First-principles data

r²SCAN+U gives CrReO5 (space group P4/n) an atomic volume of 12.5 Å^3/atom.